Computed values

When ordered Al$_{0.25}$Ga$_{0.75}$N (space group P3m1, #156) is calculated with r²SCAN, the lattice parameter a is 3.163 angstrom and the c-axis length is 10.28 angstrom.